Relaxed structures from a DFT study of an ordered monolayer of the phosphonic acid C11H25O4P (R-PO(OH)2 → RPO3H* + H*, R = 11-hydroxyundecyl, H* on a surface anion) on bare rutile SnO2(110)

They can include metastable forms, forms that only their symmetry keeps from distorting, and reference structures, such as a clean host or a free molecule. Many lattices were held, and may come from another functional. Learned potentials proposed many of the starting structures, and made any amorphous part.

A slab (22 C, 50 H, 40 O, 2 P and 16 Sn atoms), relaxed in rev-vdW-DF2 with the first 24 atoms held:
130
Lattice="5.2423 3.6658 0 -3.8451 5.4987 0 0 0 48" pbc="T T F"
O 0.697 4.582 1
O 3.318 6.415 1
Sn -0.614 3.666 2.164
Sn 2.007 5.498 2.164
O 0.594 1.937 2.285
O 3.216 3.77 2.285
O -1.823 5.394 2.286
O 0.799 7.226 2.286
Sn 2.619 1.833 2.57
Sn 5.24 3.666 2.57
O 0.697 4.582 3.616
O 3.318 6.415 3.616
O 2.619 1.833 4.556
O 5.24 3.666 4.556
Sn 0.696 4.582 5.634
Sn 3.317 6.415 5.634
O 0.139 2.589 5.745
O 2.76 4.421 5.745
O -1.367 4.743 5.744
O 1.254 6.576 5.744
Sn 1.308 0.917 5.898
Sn 3.93 2.749 5.898
O 2.619 1.833 7.166
O 5.24 3.666 7.166
O 0.702 4.594 7.772
O 3.31 6.407 7.774
Sn -0.613 3.67 9.079
Sn 2.003 5.5 9.121
O 0.565 1.987 9.175
O 3.179 3.812 9.209
O -1.8 5.347 9.176
O 0.831 7.19 9.208
Sn -1.228 7.325 9.249
Sn -0.005 0.01 9.25
O -1.899 2.757 10.437
O 0.666 4.585 10.451
O -0.001 0.04 11.319
O -1.247 7.277 11.306
O 2.744 4.401 12.419
O 1.275 6.599 12.435
Sn -1.902 2.722 12.504
Sn 0.699 4.61 12.547
O 0.152 2.611 12.642
Sn 3.903 2.736 12.587
O -1.361 4.716 12.672
Sn -2.547 6.4 12.673
O 2.61 1.836 13.938
O 5.17 3.634 13.983
O 3.239 6.132 14.539
O 0.91 4.965 14.622
H 1.508 8.469 14.735
H -1.372 7.222 15.001
P 1.968 5.878 15.39
H -0.285 4.725 15.69
O 1.332 7.207 15.823
O 2.06 1.487 16.318
H 2.913 3.948 16.331
O -0.885 4.558 16.488
C 2.421 4.832 16.775
H 1.865 8.134 16.97
H 1.472 4.457 17.198
P -1.624 5.765 17.19
H -0.968 2.064 17.453
O -2.983 5.12 17.664
C 3.294 5.441 17.869
H 2.833 6.361 18.271
H 0.193 6.64 18.4
H 3.884 3.492 18.534
C -0.752 6.163 18.72
C 3.478 4.414 18.979
H 0.047 4.184 19.113
H -1.339 6.951 19.227
H 2.491 4.146 19.403
H 0.086 1.627 19.656
C -0.475 4.986 19.666
H -1.432 4.55 20.005
C -0.835 1.198 20.098
H 1.458 8.436 20.41
H 1.289 5.907 20.526
H -1.305 2.013 20.683
C 0.368 5.403 20.88
C 4.783 3.705 21.014
H 1.311 3.481 21.198
H 3.861 3.22 21.391
H -0.184 6.163 21.467
H 1.305 0.991 21.825
C 0.752 4.232 21.789
H -0.164 3.716 22.135
C 0.416 0.441 22.194
H -2.381 4.063 22.394
H 2.479 5.208 22.665
H -0.135 1.157 22.836
C 1.591 4.64 23.005
C -2.976 4.748 23.029
H 2.677 2.783 23.239
H 1.38 7.831 23.348
H 1.007 5.341 23.635
C 2.048 3.453 23.857
H -1.31 5.778 23.95
H 1.169 2.848 24.15
C -2.165 5.145 24.258
H -0.958 3.36 24.434
H 3.677 4.498 24.831
H -2.791 5.784 24.913
C 2.823 3.853 25.115
C -1.656 3.95 25.06
H 2.738 6.94 25.278
H 0.185 7.566 25.278
H 2.174 4.475 25.763
C 3.342 2.657 25.916
H 2.503 1.98 26.161
H -0.135 5.036 26.172
C -0.978 4.349 26.37
H 0.382 2.685 26.653
H 4.83 3.82 26.972
H -1.697 4.914 26.994
H -1.281 2.38 27.209
C -0.483 3.145 27.166
C 4.066 3.053 27.204
H 1.633 6.912 27.201
H 3.345 3.533 27.894
C 0.906 7.371 27.897
H 0.169 6.585 28.143
O -0.061 3.484 28.492
H -2.965 5.007 28.968
H -0.854 3.373 29.067
C 1.65 7.786 29.16
O 2.57 6.774 29.626
H 2.088 5.93 29.718
H 0.941 8.05 29.966

A slab (22 C, 50 H, 40 O, 2 P and 16 Sn atoms), relaxed in rev-vdW-DF2 with the first 24 atoms held:
130
Lattice="5.2423 3.6658 0 -3.8451 5.4987 0 0 0 48" pbc="T T F"
O 0.697 4.582 1
O 3.318 6.415 1
Sn -0.614 3.666 2.164
Sn 2.007 5.498 2.164
O 0.594 1.937 2.285
O 3.216 3.77 2.285
O -1.823 5.394 2.286
O 0.799 7.226 2.286
Sn 2.619 1.833 2.57
Sn 5.24 3.666 2.57
O 0.697 4.582 3.616
O 3.318 6.415 3.616
O 2.619 1.833 4.556
O 5.24 3.666 4.556
Sn 0.696 4.582 5.634
Sn 3.317 6.415 5.634
O 0.139 2.589 5.745
O 2.76 4.421 5.745
O -1.367 4.743 5.744
O 1.254 6.576 5.744
Sn 1.308 0.917 5.898
Sn 3.93 2.749 5.898
O 2.619 1.833 7.166
O 5.24 3.666 7.166
O 0.693 4.6 7.781
O 3.304 6.423 7.782
Sn -0.617 3.672 9.1
Sn 2.003 5.505 9.131
Sn -0.008 0.012 9.236
Sn 2.612 1.84 9.248
O 0.563 1.99 9.158
O 3.178 3.818 9.178
O -1.795 5.356 9.204
O 0.824 7.189 9.215
O -1.897 2.745 10.47
O 0.688 4.563 10.468
O -0.028 0.069 11.276
O 2.572 1.869 11.311
O 1.244 6.609 12.424
Sn 1.277 0.933 12.623
Sn 3.923 2.782 12.603
O 2.734 4.448 12.552
Sn 0.677 4.629 12.559
O -1.375 4.748 12.61
Sn 3.296 6.438 12.566
O 0.114 2.645 12.743
O 5.219 3.673 13.891
O -1.187 7.285 13.913
O 0.851 4.896 14.655
O 3.026 6.365 14.691
H 2.5 1.871 14.926
H 0.137 0.1 15.063
P 2.013 5.476 15.495
H -0.803 2.759 15.89
O 2.872 4.362 16.152
O -3.443 5.723 16.225
H 2.485 3.397 16.309
H 0.847 7.335 16.349
O 2.151 2.044 16.395
O -0.295 2.696 16.747
C 1.374 6.499 16.828
P 0.787 1.537 16.89
H -0.288 5.19 17.33
H 2.263 6.939 17.315
C 0.435 5.841 17.853
H -0.156 6.668 18.281
C 0.881 1.197 18.639
H 4.304 3.679 18.55
H 1.654 4.216 18.67
H -2.174 5.93 18.704
C 1.054 5.072 19.028
H 1.258 2.087 19.167
C -0.404 0.655 19.273
H -0.752 3.951 19.394
H 4.155 5.154 19.513
H 1.757 5.732 19.577
C -0.064 4.601 19.973
H 1.945 8.144 20.238
H -0.662 5.485 20.268
C 1.328 9.016 20.529
H 3.303 2.442 20.631
H 0.95 2.974 21.013
H 0.57 0.462 21.198
C 3.951 3.041 21.301
C 0.344 3.867 21.254
H -1.56 2.857 21.436
H 3.347 3.915 21.609
H 0.999 4.517 21.867
C -0.874 3.441 22.082
H 1.037 6.815 22.216
H -1.443 4.341 22.384
C 0.468 7.711 22.531
H -1.436 6.705 22.702
H 0.024 1.709 23.025
H 1.158 8.294 23.174
C -0.543 2.611 23.325
C -0.748 7.286 23.349
H 2.769 5.304 23.449
H 2.531 2.688 23.655
H 0.134 3.187 23.986
C 3.461 5.856 24.117
H 0.165 5.559 24.276
H 2.908 6.759 24.438
C -0.401 6.459 24.584
H -2.319 5.481 24.72
H 4.294 4.072 25.023
H 0.285 7.038 25.234
C 3.771 4.994 25.342
C -1.63 6.037 25.387
H 1.812 4.062 25.519
H 1.658 1.438 25.713
H -0.758 1.868 25.996
C 2.521 4.636 26.146
H -0.699 4.299 26.288
H 1.994 5.562 26.435
C -1.307 5.168 26.604
H 2.031 7.811 26.581
H 3.122 2.812 27.177
C -2.569 4.67 27.312
H -0.671 5.735 27.31
C 2.812 3.843 27.419
H -3.153 5.532 27.686
H 3.654 4.316 27.967
H -1.569 2.928 28.128
O 1.666 3.731 28.271
C -2.271 3.709 28.457
H 1.494 4.635 28.615
O 1.794 6.662 28.909
H -1.797 4.236 29.305
H 1.164 7.302 29.289

A slab (22 C, 50 H, 40 O, 2 P and 16 Sn atoms), relaxed in rev-vdW-DF2 with the first 24 atoms held:
130
Lattice="5.2423 3.6658 0 -3.8451 5.4987 0 0 0 48" pbc="T T F"
O 0.697 4.582 1
O 3.318 6.415 1
Sn -0.614 3.666 2.164
Sn 2.007 5.498 2.164
O 0.594 1.937 2.285
O 3.216 3.77 2.285
O -1.823 5.394 2.286
O 0.799 7.226 2.286
Sn 2.619 1.833 2.57
Sn 5.24 3.666 2.57
O 0.697 4.582 3.616
O 3.318 6.415 3.616
O 2.619 1.833 4.556
O 5.24 3.666 4.556
Sn 0.696 4.582 5.634
Sn 3.317 6.415 5.634
O 0.139 2.589 5.745
O 2.76 4.421 5.745
O -1.367 4.743 5.744
O 1.254 6.576 5.744
Sn 1.308 0.917 5.898
Sn 3.93 2.749 5.898
O 2.619 1.833 7.166
O 5.24 3.666 7.166
O -1.924 2.758 7.782
O 0.687 4.585 7.783
Sn -0.616 3.667 9.127
Sn 2.006 5.5 9.1
Sn 2.617 1.835 9.241
O 0.563 1.983 9.188
Sn 5.237 3.669 9.241
O 3.183 3.814 9.18
O -1.794 5.352 9.208
O 0.828 7.185 9.207
O 0.715 4.581 10.463
O 3.313 6.393 10.464
O 2.607 1.865 11.302
O 5.209 3.695 11.302
O -1.397 4.77 12.424
O 0.13 2.601 12.51
Sn 0.671 4.604 12.55
Sn 1.292 0.94 12.616
Sn -1.934 2.774 12.558
Sn 3.922 2.762 12.6
O 1.257 6.578 12.593
O 2.739 4.45 12.693
O -1.184 7.282 13.93
O 1.434 9.106 13.934
O -1.727 2.954 14.637
O 0.382 4.518 14.592
H 2.668 2.256 14.825
H 4.836 3.776 14.829
P -0.536 3.603 15.465
O 3.6 3.236 15.829
H 2.731 5.674 15.976
O 0.255 2.474 16.119
H -1.042 5.727 16.419
H -2.429 4.63 16.452
C -1.352 4.701 16.679
O 2.533 5.311 16.886
H 1.199 2.784 17.112
P 3.114 3.846 17.132
H 0.001 0.834 17.834
O 1.974 3.031 17.817
C -1.074 4.411 18.173
H -0.53 3.46 18.283
C 4.44 3.929 18.33
H 0.624 5.74 18.272
H 0.951 8.388 18.446
H -2.036 4.266 18.696
C -0.286 5.528 18.862
H -0.891 6.453 18.854
H 3.616 5.52 19.562
C 4.11 4.541 19.695
H 0.845 1.698 19.945
H 3.391 3.895 20.233
H 0.764 4.288 20.289
C 0.114 5.186 20.296
H 1.722 6.628 20.405
C 0.147 1.052 20.513
H -3.193 5.57 20.614
H -0.788 4.912 20.881
C 0.835 6.336 21.001
H 0.171 7.223 21.018
H -0.597 2.617 21.81
C -0.068 1.649 21.9
H 1.9 2.526 22.044
H 1.955 5.137 22.414
C 1.275 6.012 22.429
H -2.4 3.836 22.533
H 4.511 4.655 22.495
C 1.25 1.859 22.645
H -2.057 6.392 22.716
H 0.391 5.703 23.022
C 1.967 7.181 23.132
H 1.28 8.048 23.159
C 1.082 2.449 24.042
H 0.552 3.418 23.968
H 3.058 3.314 24.159
H 3.103 5.977 24.524
H 0.427 1.789 24.646
C 2.423 6.851 24.553
H -1.247 4.669 24.663
C 2.407 2.657 24.772
H -0.903 7.188 24.852
H 1.545 6.536 25.152
C -2.117 4.343 25.266
H -2.8 5.211 25.319
H 1.689 4.228 26.058
C 2.239 3.272 26.158
H 4.206 4.151 26.216
H -0.983 3.077 26.603
C -1.652 3.955 26.67
H 1.599 2.621 26.784
H -0.057 5.417 26.805
C 3.558 3.542 26.878
H 0.255 8.087 27.037
H -2.522 3.647 27.278
C -0.915 5.057 27.408
H -1.584 5.916 27.602
H 2.779 5.189 28.034
H 0.113 1.476 28.065
C 3.376 4.275 28.207
O -0.441 4.502 28.653
C -0.538 1.023 28.843
H 2.8 3.659 28.92
H -0.009 0.135 29.233
H 0.04 5.181 29.161
H -0.735 2.834 29.568
O -0.705 1.922 29.934

A slab (22 C, 50 H, 56 O, 2 P and 24 Sn atoms), relaxed in rev-vdW-DF2 with the first 36 atoms held:
154
Lattice="7.8635 5.4987 0 -3.8451 5.4987 0 0 0 48" pbc="T T F"
O 0.697 4.582 1
O 3.318 6.415 1
O 5.939 8.248 1
Sn -0.614 3.666 2.164
Sn 2.007 5.498 2.164
Sn 4.628 7.331 2.164
O 0.594 1.937 2.285
O 3.216 3.77 2.285
O -1.823 5.394 2.286
O 5.837 5.603 2.285
O 0.799 7.226 2.286
O 3.42 9.059 2.286
Sn 2.619 1.833 2.57
Sn 5.24 3.666 2.57
Sn 7.861 5.499 2.57
O 0.697 4.582 3.616
O 3.318 6.415 3.616
O 5.939 8.248 3.616
O 2.619 1.833 4.556
O 5.24 3.666 4.556
O 7.861 5.499 4.556
Sn 0.696 4.582 5.634
Sn 3.317 6.415 5.634
Sn 5.939 8.248 5.634
O 0.139 2.589 5.745
O 2.76 4.421 5.745
O -1.367 4.743 5.744
O 5.381 6.254 5.745
O 1.254 6.576 5.744
O 3.875 8.409 5.744
Sn 1.308 0.917 5.898
Sn 3.929 2.749 5.898
Sn 6.551 4.582 5.898
O 2.619 1.833 7.166
O 5.24 3.666 7.166
O 7.861 5.499 7.166
O 0.694 4.577 7.774
O 3.321 6.415 7.776
O 5.941 8.246 7.775
Sn -0.615 3.664 9.107
Sn 2.011 5.5 9.092
Sn 4.626 7.328 9.108
O 0.569 1.98 9.218
O 3.185 3.817 9.183
O -1.792 5.353 9.208
Sn 7.855 5.493 9.244
O 5.8 5.645 9.179
O 0.834 7.182 9.171
Sn -1.217 7.334 9.247
O 3.447 9.009 9.175
Sn 5.24 3.664 9.256
O 0.707 4.604 10.441
O 5.929 8.244 10.441
O 3.307 6.408 10.472
O -1.166 7.351 11.312
O 1.394 9.143 11.31
O 3.975 10.958 11.296
O 0.149 2.589 12.408
Sn 1.297 0.917 12.523
Sn 0.69 4.568 12.512
O -1.375 4.738 12.464
O 5.399 6.246 12.544
Sn 5.955 8.224 12.526
Sn 3.341 6.395 12.562
O 3.906 8.388 12.586
O 2.741 4.411 12.659
O 1.272 6.536 12.698
Sn 0.118 8.25 12.692
Sn 2.693 10.042 12.682
O -0.006 0.081 13.939
O 2.535 1.838 13.956
O 1.416 9.135 13.991
O -1.666 2.843 14.6
O 0.401 4.421 14.611
O 3.575 6.463 14.627
H -3.244 5.249 14.696
H -1.195 6.676 14.707
H 1.732 8.431 15.115
P -0.959 4.017 15.339
O -1.86 5.239 15.498
H 1.48 4.942 15.64
P 2.873 6.619 15.976
O 1.91 7.838 16.024
H 1.348 2.537 16.114
O 2.101 5.304 16.364
H 5.745 5.651 16.519
H 0.236 1.384 16.847
C 0.674 2.389 16.974
C -0.426 3.457 16.96
H 4.574 7.77 17.117
C 4.076 6.801 17.292
H 4.569 4.684 17.422
C 5.094 5.657 17.414
H -0.631 6.965 17.407
H -1.327 3.138 17.512
H -0.071 4.377 17.457
H 3.809 10.162 18.007
H 3.488 6.908 18.223
C 1.5 2.47 18.257
H 1.939 3.483 18.321
C -1.23 6.932 18.337
H -1.672 5.918 18.38
C 5.936 5.796 18.687
H 6.454 6.774 18.688
H 1.279 5.91 18.751
H 2.606 9.203 18.886
C 3.124 10.183 18.879
H 0.836 2.368 19.139
H 0.209 8.125 19.418
H -2.19 3.737 19.525
C -0.307 7.151 19.533
H 5.262 5.817 19.565
C 0.727 6.043 19.701
H 0.202 5.082 19.879
H 3.251 4.957 20.079
H 0.422 0.338 20.153
C 3.936 10.35 20.167
H 4.483 8.267 20.409
C 4.98 9.256 20.389
H -0.907 7.235 20.46
H 2.279 7.221 20.654
C 1.716 6.284 20.838
H -0.338 2.877 20.938
C 2.688 5.123 21.019
H 3.246 10.375 21.033
H 2.107 4.193 21.176
H 5.167 3.859 21.537
C -2.068 3.939 21.673
H -1.601 4.944 21.664
C -0.978 2.881 21.843
H 1.167 6.454 21.784
H 6.423 7.375 21.891
H 4.311 6.178 22.006
H 1.63 2.079 22.227
C 3.665 5.296 22.182
C 4.51 4.042 22.406
H 3.84 3.165 22.462
H 5.113 9.412 22.545
H 0.358 4.105 23.024
C -0.088 3.091 23.071
H 3.095 5.532 23.102
H 0.604 1.04 23.232
C 1.038 2.055 23.161
H 6.202 4.761 23.578
C 5.345 4.072 23.682
H -0.707 3.056 23.988
O 2.057 8.289 24
H 1.296 7.69 24.165
C 1.983 2.291 24.332
H 2.369 3.323 24.311
H -0.962 6.018 24.32
O -0.685 6.952 24.281
H 4.728 4.448 24.525
H 1.46 2.152 25.297

A slab (22 C, 50 H, 56 O, 2 P and 24 Sn atoms), relaxed in rev-vdW-DF2 with the first 36 atoms held:
154
Lattice="-9.0874 1.8329 0 1.2239 -7.3316 0 0 0 48" pbc="T T F"
O -0.701 -4.583 1
O -7.167 -0.917 1
O -4.546 0.916 1
Sn -2.011 -5.499 2.164
Sn 0.61 -3.666 2.164
Sn -5.856 0 2.164
O -5.841 -5.604 2.286
O -3.22 -3.771 2.286
O -7.269 -3.562 2.285
O -0.599 -1.938 2.286
O -4.648 -1.729 2.285
O -2.027 0.104 2.285
Sn -5.245 -3.666 2.57
Sn -2.623 -1.833 2.57
Sn -0.002 0 2.57
O -0.701 -4.583 3.616
O -7.167 -0.917 3.616
O -4.546 0.916 3.616
O -5.245 -3.666 4.556
O -2.624 -1.833 4.556
O -0.003 0 4.556
Sn -0.701 -4.582 5.634
Sn -7.167 -0.917 5.634
Sn -4.546 0.916 5.634
O -1.258 -6.576 5.745
O -2.765 -4.422 5.744
O -7.725 -2.91 5.745
O -0.144 -2.589 5.744
O -5.103 -1.077 5.745
O -6.61 1.077 5.744
Sn -6.555 -4.582 5.898
Sn -3.934 -2.749 5.898
Sn -1.313 -0.916 5.898
O -5.245 -3.666 7.166
O -2.623 -1.833 7.166
O -0.002 0 7.166
O -0.701 -4.581 7.777
O -7.161 -0.929 7.778
O -4.536 0.91 7.775
Sn -2.005 -5.498 9.11
Sn 0.612 -3.669 9.109
Sn -5.854 -0.005 9.095
O -5.805 -5.652 9.166
O -3.189 -3.814 9.201
Sn -5.245 -3.675 9.248
O -7.297 -3.518 9.19
O -0.563 -1.984 9.171
Sn -2.615 -1.833 9.242
O -4.676 -1.691 9.223
O -2.053 0.149 9.189
Sn -9.084 1.83 9.252
O -3.341 -6.409 10.44
O -0.688 -4.579 10.457
O -7.172 -0.901 10.464
O -5.273 -3.695 11.315
O -2.581 -1.831 11.299
O -9.033 1.779 11.3
O -1.245 -6.61 12.442
O -2.748 -4.426 12.478
O -5.093 -1.067 12.547
Sn -7.157 -0.934 12.547
Sn -4.517 0.909 12.513
Sn -0.677 -4.627 12.554
O -7.71 -2.924 12.562
Sn -3.927 -2.747 12.552
O -0.132 -2.638 12.641
Sn -1.273 -0.928 12.649
Sn -6.558 -4.615 12.681
O -6.571 1.053 12.689
O -2.678 -1.809 13.95
O 1.206 -7.323 13.963
O -5.213 -3.612 13.965
O -3.073 -6.247 14.611
O -0.896 -4.817 14.632
O -7.115 -1.095 14.608
H -4.621 -3.935 14.721
H -2.55 -2.467 14.711
H -8.762 1.2 15.036
P -2.244 -5.11 15.364
O -3.103 -3.857 15.529
H -5.364 0.542 15.64
P -7.343 -0.394 15.951
O -8.517 0.608 15.967
H -3.323 -0.594 16.438
O -6.007 0.313 16.398
H -6.169 -3.02 16.486
H -1.644 -0.032 16.465
H 0.524 -4.007 16.826
C -1.883 -5.834 16.979
C -2.612 0.044 16.991
C -7.677 -1.628 17.195
C -6.51 -2.588 17.444
H -2.828 -5.747 17.545
H -1.164 -5.162 17.477
H -5.325 -5.058 17.868
H -7.729 -4.302 17.921
H -1.14 -2.107 17.931
H -5.651 -2.03 17.859
H -2.839 -2.577 18.034
H -7.968 -1.104 18.122
C -6.925 -3.707 18.396
C -2.467 -0.475 18.426
C -2.065 -1.95 18.518
C -5.781 -4.638 18.782
H -3.426 -0.327 18.962
H -1.722 0.14 18.965
H -5.916 0.155 19.161
H -8.285 1 19.166
H -4.985 -4.062 19.295
H -7.365 -3.266 19.314
H -0.604 -4.12 19.501
C -6.252 -5.777 19.684
H -2.318 -4.5 19.704
C -1.85 -2.405 19.966
C -1.494 -3.886 20.118
C -6.364 0.588 20.077
H -5.327 -1.982 20.444
H -1.055 -1.787 20.426
H -2.767 -2.197 20.549
H -7.666 -1.088 20.526
H -4.326 -6.182 20.578
H -6.714 -5.356 20.6
C -6.833 -0.534 21.001
H -0.008 -6.067 21.149
H -1.745 -6.38 21.175
C -5.708 -1.497 21.364
C -1.233 -4.321 21.563
C -0.942 -5.819 21.692
H -4.861 -0.91 21.769
H -7.25 -0.091 21.929
H -4.537 -4.034 21.953
H -0.384 -3.74 21.975
H -6.89 -3.214 21.99
H -2.112 -4.073 22.184
C -6.086 -2.567 22.39
H -2.572 -1.008 22.549
C -4.871 -3.4 22.796
H -0.843 -0.75 22.826
H -4.035 -2.71 23.015
C -0.857 -6.318 23.137
C -1.852 -0.5 23.213
H -6.503 -2.069 23.287
H -1.802 -6.065 23.653
H -0.048 -5.785 23.675
H -5.743 -5.118 23.825
C -5.072 -4.266 24.035
H -1.08 -2.778 24.229
O -3.841 -4.831 24.497
O -1.921 -2.512 24.647
C -2.013 -1.068 24.617
H -3.226 -4.083 24.673
H -5.549 -3.663 24.836
H -3.015 -0.837 25.012
H -1.271 -0.63 25.31

A slab (22 C, 50 H, 56 O, 2 P and 24 Sn atoms), relaxed in rev-vdW-DF2 with the first 36 atoms held:
154
Lattice="7.8635 5.4987 0 -3.8451 5.4987 0 0 0 48" pbc="T T F"
O 0.697 4.582 1
O 3.318 6.415 1
O 5.939 8.248 1
Sn -0.614 3.666 2.164
Sn 2.007 5.498 2.164
Sn 4.628 7.331 2.164
O 0.594 1.937 2.285
O 3.216 3.77 2.285
O -1.823 5.394 2.286
O 5.837 5.603 2.285
O 0.799 7.226 2.286
O 3.42 9.059 2.286
Sn 2.619 1.833 2.57
Sn 5.24 3.666 2.57
Sn 7.861 5.499 2.57
O 0.697 4.582 3.616
O 3.318 6.415 3.616
O 5.939 8.248 3.616
O 2.619 1.833 4.556
O 5.24 3.666 4.556
O 7.861 5.499 4.556
Sn 0.696 4.582 5.634
Sn 3.317 6.415 5.634
Sn 5.939 8.248 5.634
O 0.139 2.589 5.745
O 2.76 4.421 5.745
O -1.367 4.743 5.744
O 5.381 6.254 5.745
O 1.254 6.576 5.744
O 3.875 8.409 5.744
Sn 1.308 0.917 5.898
Sn 3.929 2.749 5.898
Sn 6.551 4.582 5.898
O 2.619 1.833 7.166
O 5.24 3.666 7.166
O 7.861 5.499 7.166
O 0.698 4.591 7.773
O 3.311 6.417 7.775
O 5.934 8.249 7.775
Sn -0.618 3.667 9.092
Sn 2.006 5.501 9.112
Sn 4.627 7.335 9.103
O 0.556 1.984 9.167
Sn 5.244 3.673 9.243
O 3.184 3.812 9.206
O -1.795 5.349 9.181
O 5.806 5.654 9.175
O 0.823 7.186 9.223
O 3.453 9.019 9.18
Sn 2.607 1.831 9.25
Sn 7.859 5.502 9.254
O 0.687 4.561 10.441
O 3.33 6.42 10.446
O -1.92 2.753 10.465
O -0.012 0.024 11.308
O 2.548 1.818 11.314
O 5.273 3.709 11.297
O 1.24 6.575 12.426
O 2.764 4.426 12.457
Sn 0.699 4.594 12.519
Sn 3.299 6.432 12.533
Sn 0.086 8.245 12.525
Sn 5.909 8.285 12.547
O -1.352 4.769 12.603
O 5.351 6.29 12.635
O 3.85 8.411 12.556
Sn 1.26 0.915 12.701
O 0.112 2.626 12.674
Sn 6.557 4.62 12.672
O 1.387 9.09 13.935
O 7.827 5.511 13.995
O -1.154 7.325 13.956
O 0.994 4.675 14.619
O 3.044 6.288 14.605
O 5.784 8.427 14.618
H 2.591 2.47 14.723
H 4.65 3.934 14.7
H 7.117 5.953 15.133
P 2.342 5.116 15.355
O 3.242 3.899 15.541
H 0.2 3.656 15.595
P -1.561 2.346 15.93
O 6.477 6.3 15.936
H 0.879 7.539 16.106
H -0.193 6.144 16.173
O -0.154 2.985 16.273
H -2.642 4.91 16.715
C 0.575 6.693 16.743
H 4.135 8.076 16.801
C 1.77 5.757 16.94
C 5.134 8.295 17.22
H 2.627 6.249 17.434
C -2.599 4.276 17.621
H 1.496 4.88 17.554
H 2.757 2.042 17.77
H 4.702 3.673 17.857
C -0.058 7.23 18.022
H -1.6 4.432 18.066
H 5.293 7.631 18.087
H 3.203 10.239 18.113
H 0.608 1.332 18.252
C 4.19 10.248 18.609
C 0.635 8.436 18.654
H -0.158 6.415 18.767
C 0.49 0.658 19.122
H 1.605 8.154 19.11
H 2.564 3.709 19.243
H 4.25 5.601 19.35
H 4.126 9.543 19.46
H 0 3.31 19.605
H -2.368 6.137 19.624
H 6.332 6.777 19.607
C 3.568 3.586 19.694
C -0.532 1.267 20.08
C 4.032 4.94 20.214
C -0.147 2.685 20.51
H 3.422 2.892 20.545
H 2.046 5.725 20.53
H 4.988 4.836 20.761
H 3.679 7.626 20.777
H -2.129 3.46 20.898
H 0.84 2.656 21.012
H -0.49 5.38 21.039
H 7.221 6.129 20.98
C 2.987 5.609 21.106
C -1.163 3.362 21.43
C 3.427 6.971 21.635
C -0.709 4.739 21.916
H 1.424 7.739 21.908
H 2.735 4.943 21.954
H 3.04 9.67 22.06
H 4.357 6.86 22.223
H 2.743 1.952 22.321
H -1.368 2.709 22.301
H -2.707 5.5 22.254
H 0.241 4.642 22.473
C 2.363 7.66 22.489
C -1.745 5.44 22.798
C 2.793 9.055 22.945
H 4.634 4.35 23.174
C -1.321 6.847 23.22
H 2.133 7.027 23.367
H 0.509 2.106 23.472
H 3.721 8.977 23.545
H -1.935 4.82 23.696
C 5.571 4.283 23.75
H -0.382 6.794 23.803
C 1.459 2.075 24.03
O 5.922 5.646 24.052
O 1.786 3.452 24.287
H 6.768 5.642 24.538
H 1.507 9.224 24.685
H 2.635 3.481 24.767
H 1.268 1.539 24.984

A slab (11 C, 25 H, 36 O, 1 P and 16 Sn atoms), relaxed in rev-vdW-DF2 with the first 24 atoms held:
89
Lattice="-6.4663 3.6658 0 -5.2423 -3.6658 0 0 0 48" pbc="T T F"
O -7.167 -0.917 1
O -4.546 0.916 1
Sn -5.856 0 2.164
Sn -3.235 1.833 2.164
O -4.648 -1.729 2.285
O -9.686 -0.105 2.286
O -2.027 0.104 2.285
O -7.065 1.728 2.286
Sn -2.623 -1.833 2.57
Sn -0.002 0 2.57
O -7.167 -0.917 3.616
O -4.546 0.916 3.616
O -2.624 -1.833 4.556
O -0.003 0 4.556
Sn -7.167 -0.917 5.634
Sn -4.546 0.916 5.634
O -5.103 -1.077 5.745
O -9.231 -0.756 5.744
O -2.482 0.756 5.745
O -6.61 1.077 5.744
Sn -3.934 -2.749 5.898
Sn -1.313 -0.916 5.898
O -2.623 -1.833 7.166
O -0.002 0 7.166
O -7.172 -0.915 7.78
O -4.545 0.922 7.779
Sn -5.855 0 9.102
Sn -3.237 1.835 9.125
Sn -2.621 -1.828 9.242
O -4.676 -1.687 9.201
O -9.657 -0.145 9.206
Sn -0.007 0 9.243
O -2.059 0.152 9.171
O -7.034 1.685 9.194
O -7.15 -0.914 10.46
O -4.552 0.901 10.462
O -2.613 -1.802 11.301
O -0.034 0.005 11.303
O -9.242 -0.741 12.424
Sn -7.177 -0.924 12.549
O -2.466 0.734 12.502
Sn -3.947 -2.728 12.558
O -5.12 -1.051 12.618
Sn -4.533 0.923 12.559
O -6.6 1.068 12.634
Sn -7.768 2.736 12.659
O -5.234 -3.605 13.963
O -2.68 -1.82 13.957
O -7.44 -1.027 14.593
O -4.344 1.137 14.612
H -11.102 -0.247 14.732
H -9.058 1.189 14.734
P -8.772 -1.399 15.34
O -9.645 -0.154 15.555
H -1.764 0.137 15.784
H -3.137 -0.585 16.633
C -2.335 0.169 16.728
H -6.857 1.855 16.839
C -2.964 1.561 16.896
H -7.467 -1.384 17.286
H -3.81 1.545 17.602
C -7.34 2.042 17.82
H -5.775 -3.154 17.862
C -1.392 -0.186 17.878
H -8.195 1.338 17.876
H -5.479 -0.005 17.989
H -1.903 -0.021 18.847
H -5.465 2.411 18.818
C -6.339 1.742 18.937
C -5.875 0.287 18.983
H -3.959 -1.709 19.051
H -6.744 -0.37 19.174
H -3.941 0.664 19.889
H -6.789 2.012 19.913
H -8.869 0.265 19.99
C -4.362 -1.456 20.052
C -4.816 0.003 20.051
H -5.246 -2.102 20.206
H -2.45 -1.092 21.008
H -5.228 0.255 21.048
C -9.279 0.438 21.002
C -3.31 -1.784 21.112
H -10.135 -0.253 21.117
H -8.354 -1.877 21.822
O -7.634 -1.218 21.805
C -8.208 0.083 22.025
H -7.361 0.785 21.954
H -3.734 -1.606 22.118
H -8.614 0.159 23.053
